DFT (PBEsol) run on Hf solute at the (10-12)[1-210] symmetrical tilt grain boundary in hcp Ru, one solute atom per 0.69 nm² (remark: only its sign in r2SCAN was checked against measurements) finished: change in Griffith work of interfacial separation per solute atom (Rice-Wang, negative if embrittling), solute kept at the site where cleavage finds it = -0.12 eV
DFT (r2SCAN) run on Ti at the Σ3 (112)[1-10] symmetric tilt grain boundary of bcc W, one solute atom per 0.74 nm² (remark: only its sign was checked against measurements) finished: solute-induced change in the work of separation per solute atom in the Rice-Wang model, lowest-energy site on either fracture surface (negative = embrittling) = -0.46 eV, ΔW_sep (solute at its lowest-energy fracture-surface site) = -0.10 J m⁻²
DFT (PBEsol) run on Re at the Σ3 (112)[1-10] symmetric tilt grain boundary in fcc Cu, one solute atom per 0.63 nm² (remark: only its sign in r2SCAN was checked against measurements) finished: change in Griffith work of interfacial separation per solute atom (Rice-Wang, negative if embrittling), solute kept at the site where cleavage finds it = 0.85 eV
DFT (PBEsol) run on solute Au at a Σ = 3 (110) twist boundary in BCC Mo, one solute atom per 0.84 nm² (remark: only its sign in r2SCAN was checked against measurements) finished: solute-induced change in the work of separation per solute atom in the Rice-Wang model, lowest-energy site on either fracture surface (negative = embrittling) = -1.09 eV